bare TiN(100) against amorphous SiO2 terminated by 4.1 OH per nm², initial uptake of tricarbonyl(trimethylenemethane)ruthenium after the inhibitor 1,2,4-triazole (100 Pa; a full layer wherever it stays), precursor at 10 Pa; transition-state theory on rev-vdW-DF2//r2SCAN+rVV10 (no better than guessing on published processes) (remark: this method missed its lab check on sticking probabilities; first steps on ideal surfaces, not a film's selectivity; one patch of a glass that a learned potential made; the limits are for a further step that takes 1 s or no time; the reference surface relaxed to a lower form; the slab has a lower form; this approach missed its lab check on selectivity; uptake on TiN(100) may be too low); lower limit of log10 of the uptake rate on TiN(100) over that on SiO2 (250 °C) -5.3; lower limit of log10 of the uptake rate on TiN(100) over that on SiO2 (350 °C) -4.6; upper limit of log10 of the uptake rate on TiN(100) over that on SiO2 (250 °C) -3.0; upper limit of log10 of the uptake rate on TiN(100) over that on SiO2 (350 °C) -0.6